First-principles data

At the r²SCAN+rVV10 level, Fm-3m Pd(100) on Cmcm TiSi2(010) shows an ideal work of separation of 4.72 J m⁻², a shortest film–substrate distance of 2.33 Å and a work function of the film minus that of the substrate of -0.138 eV.

According to r²SCAN+rVV10, P42/mnm Bi2MgO6(101) on Fm-3m HfO2(110) has an ideal work of separation of 1.97 J m⁻², a shortest film–substrate distance of 2.03 Å and an interface dipole (ID) of 1.10 eV.

According to r²SCAN+rVV10, an AlGaAs2 (100) [P-4m2] [zincblende (110)]/BaTiO3 (110) [P4mm] stack has an ideal work of separation of 1.69 J m⁻², a shortest film–substrate distance of 1.80 Å and an interface dipole (ID) of 1.75 eV.

At the r²SCAN+rVV10 level, a CaI2 (0001) [P-3m1]/HfGeTe4 (010) [Cmc21] stack shows an ideal work of separation of 0.140 J m⁻², a shortest film–substrate distance of 3.84 Å and an interface dipole (ID) of -0.0710 eV.

According to r²SCAN+rVV10, a BaO (100) [Fm-3m]/YScO3 (001) [Pnma] stack has an ideal work of separation of 0.911 J m⁻², a shortest film–substrate distance of 2.12 Å and an interface dipole (ID) of -2.02 eV.

At the r²SCAN+rVV10 level, a Pb2O3 (10-2) [P21/c]/PbZrO3 (011) [Pbam] stack shows an ideal work of separation of 1.15 J m⁻², a shortest film–substrate distance of 2.15 Å and an interface dipole (ID) of -0.506 eV.

According to r²SCAN+rVV10, F-43m CuI(110) on C2/m As2Te3(201) has an ideal work of separation of 0.230 J m⁻², a shortest film–substrate distance of 2.56 Å and an interface dipole (ID) of 0.410 eV.

According to r²SCAN+rVV10, Ir (001) deposited on wolframite-structured InTaO4 (010) (remark: this method failed a lab check: a work of adhesion's change between two substrates) has an ideal work of separation of 1.82 J m⁻², a work of adhesion (capped at twice the metal surface energy) of 1.82 J m⁻² and a Young's contact angle of 119 degrees.

At the r²SCAN+rVV10 level, a La (0001) [P63/mmc]/ScPt3 (111) [Pm-3m] stack shows an ideal work of separation of 3.44 J m⁻², a shortest film–substrate distance of 2.69 Å and a work function of the film minus that of the substrate of -1.54 eV.

According to r²SCAN+rVV10, a RuO2 (110) [P42/mnm]/NbP (101) [I41md] stack has an ideal work of separation of 2.83 J m⁻², a shortest film–substrate distance of 1.67 Å and a work function of the film minus that of the substrate of 0.982 eV.

At the r²SCAN+rVV10 level, F-43m ZnS(100) on I-42m Cu2CdSnS4(001), fit 2 shows an ideal work of separation of 1.18 J m⁻², a shortest film–substrate distance of 2.27 Å and an interface dipole (ID) of 0.669 eV.

At the r²SCAN+rVV10 level, Fm-3m TiN(100) on Fm-3m KF(100) (remark: this method failed a lab check: work of separation) shows an ideal work of separation of 0.354 J m⁻².

According to r²SCAN+rVV10, a RuO2 (110) [P42/mnm]/ZrAl3 (001) [I4/mmm] stack has an ideal work of separation of 3.66 J m⁻², a shortest film–substrate distance of 1.77 Å and a work function of the film minus that of the substrate of 1.24 eV.

At the r²SCAN+rVV10 level, Nb (110) deposited on TaN-terminated ε-Fe2N-structured Ta2N (10−11) shows an ideal work of separation of 3.59 J m⁻², a work of adhesion (capped at twice the metal surface energy) of 3.59 J m⁻², a Young's contact angle of 63.3 degrees and a metal–substrate distance of 1.79 Å.

At the r²SCAN+rVV10 level, I41/a CaMoO4(001) on P63mc CdSe(11-20) shows an ideal work of separation of 0.508 J m⁻², a shortest film–substrate distance of 2.39 Å and an interface dipole (ID) of -0.390 eV.

At the r²SCAN+rVV10 level, an AlP (110) [F-43m]/ZnAs (010) [Pbca] stack shows an ideal work of separation of 1.16 J m⁻², a shortest film–substrate distance of 2.30 Å and an interface dipole (ID) of 0.329 eV.

According to r²SCAN+rVV10, a SrHg (110) [Pm-3m]/SrF2 (110) [Fm-3m] stack (remark: this method failed a lab check: work of separation) has an ideal work of separation of 0.864 J m⁻².

At the r²SCAN+rVV10 level, Be(0001) on BeO(11−20) (wurtzite structure) (remark: this method failed a lab check: a work of adhesion's change between two substrates) shows an ideal work of separation of 0.550 J m⁻², a work of adhesion (capped at twice the metal surface energy) of 0.546 J m⁻² and a Young's contact angle of 137 degrees.

According to r²SCAN+rVV10, a HgIn (10-14) [R-3m]/CuGaTe2 (103) [I-42d] stack (remark: this method failed a lab check: work of separation) has an ideal work of separation of 0.849 J m⁻².

At the r²SCAN+rVV10 level, I4/mcm Mo5Ge3(100) on Pm-3m MgPd(100) shows an ideal work of separation of 2.74 J m⁻², a shortest film–substrate distance of 2.42 Å and a work function of the film minus that of the substrate of -0.446 eV.

According to r²SCAN+rVV10, an InN (10-10) [P63mc]/GaN (11-20) [P63mc] stack has an ideal work of separation of 1.97 J m⁻², a shortest film–substrate distance of 1.54 Å and an interface dipole (ID) of -0.0732 eV.

According to r²SCAN+rVV10, a FeNi (001) [P4/mmm]/KNbO3 (100) [Amm2] stack (remark: this method failed a lab check: work of separation) has an ideal work of separation of 0.736 J m⁻².

According to r²SCAN+rVV10, a Ti5Si3 (10-10) [P63/mcm]/In2O3 (110) [Ia-3] stack (remark: this method failed a lab check: work of separation) has an ideal work of separation of 4.08 J m⁻².

At the r²SCAN+rVV10 level, a Pd (100) [Fm-3m]/NbGa3 (001) [I4/mmm] stack shows an ideal work of separation of 4.77 J m⁻², a shortest film–substrate distance of 2.57 Å and a work function of the film minus that of the substrate of 0.584 eV.

At the r²SCAN+rVV10 level, a GaP (111)A [F-43m]/ZnS (0001)B [P63mc] [4H polytype] stack, fit 2 shows an ideal work of separation of 2.32 J m⁻², a shortest film–substrate distance of 2.26 Å and an interface dipole (ID) of -0.837 eV.

At the r²SCAN+rVV10 level, P42/nmc HfO2(001) on Fm-3m CaS(100) shows an ideal work of separation of 0.575 J m⁻², a shortest film–substrate distance of 2.52 Å and an interface dipole (ID) of 0.597 eV.

At the r²SCAN+rVV10 level, Cmcm YGe(001) on Fm-3m MgO(100) (remark: this method failed a lab check: work of separation) shows an ideal work of separation of 0.651 J m⁻².

According to r²SCAN+rVV10, a ZnF2 (100) [P42/mnm]/AlAs (110) [F-43m] stack has an ideal work of separation of 1.59 J m⁻², a shortest film–substrate distance of 1.76 Å and an interface dipole (ID) of -0.730 eV.

At the r²SCAN+rVV10 level, P21212 Pd7Se4(110) on P63mc ZnO(10-10) (remark: this method failed a lab check: work of separation) shows an ideal work of separation of 1.32 J m⁻².

At the r²SCAN+rVV10 level, an AlInAs2 (100) [P-4m2] [zincblende (110)]/FeGa3 (001) [P42/mnm] stack shows an ideal work of separation of 1.62 J m⁻², a shortest film–substrate distance of 2.42 Å and an interface dipole (ID) of 0.430 eV.

According to r²SCAN+rVV10, a Ba2ZnO3 (010) [C2/c]/InP (110) [F-43m] stack has an ideal work of separation of 0.572 J m⁻², a shortest film–substrate distance of 2.07 Å and an interface dipole (ID) of -2.21 eV.

At the r²SCAN+rVV10 level, Pm-3m BaSnO3(100) on Cmc21 Sr2Nb2O7(010), fit 2 shows an ideal work of separation of 1.17 J m⁻², a shortest film–substrate distance of 2.14 Å and an interface dipole (ID) of 0.462 eV.